First-principles data

CoMn2O5 (space group #74)
functional: r2SCAN+U
total magnetic moment per atom: 0.4 Bohr magnetons per atom

MnRuGa6 (space group #31)
functional: r²SCAN
total magnetic moment per atom: 0.0 Bohr magnetons per atom

NiRhSe4 (space group #29)
functional: r²SCAN
total magnetic moment per atom: 0.0 Bohr magnetons per atom

Ti5Ge (space group P63/mmc)
functional: r²SCAN
remark: the magnetic order is undecided
total magnetic moment per atom: 0.0 Bohr magnetons per atom

SrCo2GeO6 (space group #14)
functional: r2SCAN+U
total magnetic moment per atom: 0.0 Bohr magnetons per atom

TcNiSi2 (space group #72)
functional: r²SCAN
total magnetic moment per atom: 0.0 Bohr magnetons per atom

ordered CoGe0.5Si0.5 (space group #4)
functional: r²SCAN
total magnetic moment per atom: 0.0 Bohr magnetons per atom

CaFeIn (space group #74)
functional: r²SCAN
remark: the magnetic order is undecided
total magnetic moment per atom: 0.9 Bohr magnetons per atom

Y2ScAlO6 (space group P21/c)
functional: r²SCAN
total magnetic moment per atom: 0.0 Bohr magnetons per atom

W3Mn2B4 (space group #44)
functional: r²SCAN
remark: the magnetic order is undecided
total magnetic moment per atom: 0.6 Bohr magnetons per atom

SbPO4 (space group #129)
functional: r2SCAN+rVV10
total magnetic moment per atom: 0.0 Bohr magnetons per atom

Au5SbS4 (space group Pbcm)
functional: r2SCAN+rVV10
total magnetic moment per atom: 0.0 Bohr magnetons per atom

Ga2HfO5 (space group #2)
functional: r²SCAN
total magnetic moment per atom: 0.0 Bohr magnetons per atom

ZnTaN2 (space group Fd-3m)
functional: r²SCAN
total magnetic moment per atom: 0.0 Bohr magnetons per atom

ScGa2N3 (space group #36)
functional: r²SCAN
total magnetic moment per atom: 0.0 Bohr magnetons per atom

FeGe2 (space group P4/mmm)
functional: r²SCAN
total magnetic moment per atom: 0.6 Bohr magnetons per atom